Calculated properties

Crystal & Method & Remark & Result \\
\hline
Be gate on amorphous Al$_2$O$_3$ & r2SCAN & a learned potential made the glass & metal work function after separation from the dielectric 4.172 eV; work of separation W$_{sep}$ without relaxation 2.410 J m⁻² \\
crystalline Ti$_3$Mo gate on amorphous Al$_2$O$_3$ & r2SCAN & a learned potential made the glass & metal work function after separation from the dielectric 4.141 eV; work of separation W$_{sep}$ without relaxation 4.071 J m⁻² \\
largely disordered AuTi on amorphous HfSiO4 with 7 O/nm² between them & r2SCAN & a learned potential made the glass & metal work function after separation from the dielectric 4.393 eV \\
largely disordered Cd3Ni on amorphous HfO2 with 7 O/nm² between them & r2SCAN & a learned potential made the glass & metal work function after separation from the dielectric 4.844 eV \\